Simulation summary

CdCu2SiSe4 (I-42m) by r²SCAN -> refractive index n⊥ for polarisation normal to c 2.903, refractive index for light polarized along the c axis 2.940
CdHgMg2S4 (I-42m) by r²SCAN -> refractive index n⊥ for polarisation normal to c 2.250, refractive index for light polarized along the c axis 2.219
LiBeN2H5F4 (Pna21) by r²SCAN -> refractive index for light polarized along the a axis 1.414, index of refraction for b-polarized light 1.424, refractive index for light polarized along the c axis 1.427 [lab value: refractive index 1.4061 (single crystal, at 468 nm, least principal value), refractive index 1.4054 (single crystal, at 577 nm, greatest principal value)]
W2MoS6 (P3m1) by r2SCAN and r2SCAN+rVV10 -> refractive index n⊥ for polarisation normal to c 3.646, refractive index for light polarized along the c axis 2.208
SrAs (P-62m) by r2SCAN and r2SCAN+rVV10 -> refractive index n⊥ for polarisation normal to c 2.454, refractive index for light polarized along the c axis 3.168
Cu2WS4 (P-42m) by r²SCAN -> refractive index n⊥ for polarisation normal to c 2.556, refractive index for light polarized along the c axis 2.085
In2Se2S (I41md) by r2SCAN and r2SCAN+rVV10 -> refractive index n⊥ for polarisation normal to c 2.235, refractive index for light polarized along the c axis 2.188
defect chalcopyrite zinc indium selenide by r2SCAN and r2SCAN+rVV10 -> refractive index n⊥ for polarisation normal to c 2.624, refractive index for light polarized along the c axis 2.615
AsOF (Cc) by r2SCAN and r2SCAN+rVV10 -> index of refraction for b-polarized light 1.657, refractive index for light polarized along the a axis 1.662, n (E ∥ z) 1.840
TaAl3Sr3Si2O14 (P321) by r²SCAN -> refractive index n⊥ for polarisation normal to c 1.734, refractive index for light polarized along the c axis 1.762
Au2SrF8 (I422) by r²SCAN -> refractive index n⊥ for polarisation normal to c 1.536, refractive index for light polarized along the c axis 1.584
GaZn3YBaO7 (P6_3mc) by r²SCAN -> refractive index n⊥ for polarisation normal to c 1.942, refractive index for light polarized along the c axis 1.943
Zn2CdTe3 (Cc) by r2SCAN and r2SCAN+rVV10 -> refractive index for light polarized at θ = 29° from z and φ = 180° from x 2.777, index of refraction for b-polarized light 2.790, refractive index for light polarized at θ = 61° from z and φ = 0° from x 2.790
Zn3SeS2 (Cc) by r²SCAN -> refractive index for light polarized at θ = 85° from z and φ = 0° from x 2.397, index of refraction for b-polarized light 2.398, refractive index for light polarized at θ = 5° from z and φ = 180° from x 2.399
C2H2O4Pb (P212121) by r²SCAN -> refractive index for light polarized along the a axis 1.869, index of refraction for b-polarized light 1.805, refractive index for light polarized along the c axis 1.836
MoZnCa2N4 (Pmn2_1) by r²SCAN -> refractive index for light polarized along the a axis 2.485, index of refraction for b-polarized light 2.250, refractive index for light polarized along the c axis 2.371
ZnMg4Se5 (R3m) by r2SCAN and r2SCAN+rVV10 -> refractive index n⊥ for polarisation normal to c 2.164, refractive index for light polarized along the c axis 2.132
Nb4Ag2O11 (Cc) by r²SCAN -> refractive index for light polarized at θ = 76° from z and φ = 0° from x 2.396, index of refraction for b-polarized light 2.481, refractive index for light polarized at θ = 14° from z and φ = 180° from x 2.523
HfO2 (hafnium oxide) (Pca2_1) by r²SCAN -> refractive index for light polarized along the a axis 2.149, index of refraction for b-polarized light 2.201, refractive index for light polarized along the c axis 2.154 [lab value: HfO2 (phase not stated): refractive index 2.08 (at 480 nm), refractive index 1.95 (infrared)]
PbSnTe2 (R3m) by r2SCAN and r2SCAN+rVV10 -> refractive index n⊥ for polarisation normal to c 4.332, refractive index for light polarized along the c axis 4.713
MoWSe4 (Cmm2) by r²SCAN -> refractive index for light polarized along the a axis 3.885, index of refraction for b-polarized light 2.473, refractive index for light polarized along the c axis 3.855
AlGaZnTe4 (I-4) by r²SCAN -> refractive index n⊥ for polarisation normal to c 2.871, refractive index for light polarized along the c axis 2.887
CaAgBiF6 (P42nm) by r²SCAN -> refractive index n⊥ for polarisation normal to c 1.573, refractive index for light polarized along the c axis 1.626
Ga5P3Te2S (Pmm2) by r²SCAN -> refractive index for light polarized along the a axis 3.041, index of refraction for b-polarized light 3.044, refractive index for light polarized along the c axis 2.985
rhombohedral cesium germanium chloride by r²SCAN -> refractive index n⊥ for polarisation normal to c 1.996, refractive index for light polarized along the c axis 1.947
Lu15ScO24 (C2) by r²SCAN -> refractive index for light polarized at θ = 20° from z and φ = 0° from x 1.974, index of refraction for b-polarized light 1.975, refractive index for light polarized at θ = 70° from z and φ = 180° from x 1.977
ZnMgSe2 (Pmn2_1) by r2SCAN and r2SCAN+rVV10 -> refractive index for light polarized along the a axis 2.280, index of refraction for b-polarized light 2.254, refractive index for light polarized along the c axis 2.296
ZnTa2O6 (zinc tantalate) (P321) by r²SCAN -> refractive index n⊥ for polarisation normal to c 2.234, refractive index for light polarized along the c axis 2.361
Zn4CdTe4S (Imm2) by r²SCAN -> refractive index for light polarized along the a axis 2.727, index of refraction for b-polarized light 2.703, refractive index for light polarized along the c axis 2.728
CuBS2 (P2_1) by r²SCAN -> refractive index for light polarized at θ = 87° from z and φ = 0° from x 2.771, index of refraction for b-polarized light 2.797, refractive index for light polarized along the c axis 3.014
Ba2BiInSe5 (Cmc21) by r²SCAN -> refractive index for light polarized along the a axis 2.878, index of refraction for b-polarized light 2.621, refractive index for light polarized along the c axis 2.624
4H-zinc sulfide by r²SCAN -> refractive index n⊥ for polarisation normal to c 2.322, refractive index for light polarized along the c axis 2.334 [lab value: ZnS (wurtzite, P63mc): refractive index 2.35 (single crystal, at 671 nm, along c, artificial crystals, microscope); ZnS (α, P63mc): refractive index 2.285 (at 1400 nm, in the basal plane, 298 K)]